* CsLiZrF6 [P312], -3% biaxial strain in the (0001) plane: G0W0+BSE EB of the lowest-lying direct exciton 3.692 eV, lowest dipole-allowed exciton energy 7.358 eV, refractive index at λ = 589 nm from the Bethe–Salpeter equation 1.473
* KSeO4 [P-1], +2.25% uniaxial strain along [100], other dimensions held: HSE06+BSE EB of the lowest-lying direct exciton 3.562 eV, lowest dipole-allowed exciton energy 4.218 eV
* Sc₂VAsO₈ [Amm2], (001)-plane biaxial strain: +0.75%: G0W0+BSE EB of the lowest-lying direct exciton 1.246 eV, lowest dipole-allowed exciton energy 4.484 eV, spectral reflectance at 589 nm 11.08 %, optical constant n at 589 nm 1.998
* lithium hexafluorostannate [P3̄1m]: HSE06+BSE EB of the lowest-lying direct exciton 2.499 eV, lowest dipole-allowed exciton energy 5.645 eV, refractive index at λ = 589 nm from the Bethe–Salpeter equation 1.534
* XeF2 [I4/mmm], at 8 GPa: HSE06+BSE EB of the lowest-lying direct exciton 1.671 eV
* lead oxalate [C2/c], (010)-plane biaxial strain: -0.8%: HSE06+BSE EB of the lowest-lying direct exciton 1.469 eV, lowest dipole-allowed exciton energy 3.092 eV, refractive index at λ = 589 nm from the Bethe–Salpeter equation 2.093
* CIN [P4/nmm]: HSE06+BSE EB of the lowest-lying direct exciton 2.118 eV, lowest dipole-allowed exciton energy 3.619 eV, refractive index at λ = 589 nm from the Bethe–Salpeter equation 1.894
* tetrachlorosilane [I4̄3m]: HSE06+BSE EB of the lowest-lying direct exciton 3.085 eV, lowest dipole-allowed exciton energy 5.437 eV, refractive index at λ = 589 nm from the Bethe–Salpeter equation 1.619